{"formula": "amorphous Ga-Zn-O with Ga:Zn = 1:5", "case": "Zn atom (neighbours O at 1.92, 2.01, 2.04 and 2.05 Å; nearest metal Ga at 2.81 Å; 2.71 Å from the defect) at an O vacancy holding one H (charge 0; as H on metal; the missing O was bonded to 1 Ga and 2 Zn; nearest metals Zn at 1.8 Å, Zn at 2.1 Å, Zn at 2.7 Å, Zn at 2.8 Å and Ga at 2.8 Å)", "xc": "LAK on r²SCAN geometries", "remark": "not checked against measurements; a learned potential made the glass; the structure isn't a minimum in HSE06; the isotropic part lacks core polarization; this form is never the stable one in HSE06", "isotropic ⁶⁷Zn hyperfine coupling constant [MHz]": 9.6, "smallest-magnitude ⁶⁷Zn A-tensor principal component [MHz]": 8.6, "intermediate-magnitude principal value of the ⁶⁷Zn hyperfine tensor [MHz]": 9.6, "⁶⁷Zn hyperfine coupling Azz (largest-magnitude principal value) [MHz]": 10.6}
{"formula": "amorphous oxide with a metal composition of In:Ga:Zn = 1:1:4", "case": "Zn atom (neighbours O at 1.90, 1.95, 2.02 and 2.41 Å; nearest metal Zn at 2.74 Å; 3.15 Å from the defect) at an O vacancy holding one H (charge 0; as H on metal; the missing O was bonded to 4 Zn; nearest metals Zn at 1.5 Å, Zn at 2.3 Å, Zn at 2.9 Å, Zn at 3.1 Å and Zn at 3.2 Å)", "xc": "r²SCAN", "remark": "not checked against measurements; a learned potential made the glass; it may ionize in a larger cell; the isotropic part lacks core polarization; this form is never the stable one in HSE06", "isotropic ⁶⁷Zn hyperfine coupling constant [MHz]": 32.4, "smallest-magnitude ⁶⁷Zn A-tensor principal component [MHz]": 28.1, "intermediate-magnitude principal value of the ⁶⁷Zn hyperfine tensor [MHz]": 32.8, "⁶⁷Zn hyperfine coupling Azz (largest-magnitude principal value) [MHz]": 36.1}
{"formula": "amorphous InGaZnO4 quenched at 270 K/ps", "case": "Zn atom (neighbours O at 1.97, 1.99, 2.08, 2.11 and 2.27 Å; H at 1.83 Å; nearest metal Zn at 3.12 Å; 1.83 Å from the defect) at interstitial H (charge 0; as H on metal; nearest metals Zn at 1.8 Å, Ga at 2.0 Å, Zn at 2.7 Å, In at 3.1 Å and Ga at 3.1 Å)", "xc": "LAK on r²SCAN geometries", "remark": "a learned potential made the glass; the structure isn't a minimum in HSE06; the isotropic part lacks core polarization; this form is never the stable one in HSE06", "isotropic ⁶⁷Zn hyperfine coupling constant [MHz]": -51.4, "smallest-magnitude ⁶⁷Zn A-tensor principal component [MHz]": -37.9, "intermediate-magnitude principal value of the ⁶⁷Zn hyperfine tensor [MHz]": -50.3, "⁶⁷Zn hyperfine coupling Azz (largest-magnitude principal value) [MHz]": -66.0}
{"formula": "amorphous Ga-Zn-O with Ga:Zn = 1:1", "case": "Zn atom (neighbours O at 1.94, 1.97, 2.01 and 2.07 Å; nearest metal Ga at 2.94 Å; 2.45 Å from the defect) at interstitial H (charge 0; as H on metal; nearest metals Zn at 1.7 Å, Zn at 2.4 Å, Ga at 2.6 Å, Zn at 2.9 Å and Ga at 3.0 Å)", "xc": "HSE06 on r²SCAN geometries", "remark": "a learned potential made the glass; the isotropic part lacks core polarization; this form is never the stable one in HSE06", "isotropic ⁶⁷Zn hyperfine coupling constant [MHz]": -8.5, "smallest-magnitude ⁶⁷Zn A-tensor principal component [MHz]": -6.7, "intermediate-magnitude principal value of the ⁶⁷Zn hyperfine tensor [MHz]": -8.5, "⁶⁷Zn hyperfine coupling Azz (largest-magnitude principal value) [MHz]": -10.2}
{"formula": "amorphous oxide with a metal composition of In:Ga:Zn = 1:3:6", "case": "Zn atom (neighbours O at 1.88, 1.92, 2.00 and 2.00 Å; nearest metal Ga at 2.81 Å; 4.59 Å from the defect) at an O vacancy (charge +1; the missing O was bonded to 2 Ga and 1 Zn; nearest metals Ga at 1.6 Å, Ga at 1.8 Å, Zn at 2.5 Å, Ga at 3.4 Å and Zn at 3.5 Å)", "xc": "HSE06 on r²SCAN geometries", "remark": "not checked against measurements; a learned potential made the glass; the isotropic part lacks core polarization; this form is never the stable one in HSE06", "isotropic ⁶⁷Zn hyperfine coupling constant [MHz]": 4.8, "smallest-magnitude ⁶⁷Zn A-tensor principal component [MHz]": 4.1, "intermediate-magnitude principal value of the ⁶⁷Zn hyperfine tensor [MHz]": 4.2, "⁶⁷Zn hyperfine coupling Azz (largest-magnitude principal value) [MHz]": 6.1}
{"formula": "amorphous Ga-Zn oxide (Ga:Zn = 1:2)", "case": "Zn atom (neighbours O at 1.91, 1.96, 1.99 and 2.03 Å; nearest metal Zn at 2.94 Å; 4.34 Å from the defect) at an O vacancy (charge +1; the missing O was bonded to 1 Ga and 3 Zn; nearest metals Ga at 2.0 Å, Zn at 2.2 Å, Zn at 2.3 Å, Zn at 2.7 Å and Zn at 3.3 Å)", "xc": "r²SCAN", "remark": "not checked against measurements; a learned potential made the glass; the isotropic part lacks core polarization; this form is never the stable one in HSE06", "isotropic ⁶⁷Zn hyperfine coupling constant [MHz]": 11.7, "smallest-magnitude ⁶⁷Zn A-tensor principal component [MHz]": 10.7, "intermediate-magnitude principal value of the ⁶⁷Zn hyperfine tensor [MHz]": 11.4, "⁶⁷Zn hyperfine coupling Azz (largest-magnitude principal value) [MHz]": 12.9}
{"formula": "amorphous oxide with a metal composition of In:Ga:Zn = 1:1:2", "case": "Zn atom (neighbours O at 1.99, 2.03, 2.05 and 2.07 Å; H at 1.71 Å; nearest metal Zn at 2.91 Å; 1.71 Å from the defect) at interstitial H (charge 0; as H on metal; nearest metals Zn at 1.7 Å, Zn at 1.7 Å, Ga at 2.7 Å, Zn at 3.1 Å and In at 3.2 Å)", "xc": "r²SCAN", "remark": "a learned potential made the glass; the structure isn't a minimum in HSE06; the isotropic part lacks core polarization; this form is never the stable one in HSE06", "isotropic ⁶⁷Zn hyperfine coupling constant [MHz]": -28.9, "smallest-magnitude ⁶⁷Zn A-tensor principal component [MHz]": -16.5, "intermediate-magnitude principal value of the ⁶⁷Zn hyperfine tensor [MHz]": -26.0, "⁶⁷Zn hyperfine coupling Azz (largest-magnitude principal value) [MHz]": -44.1}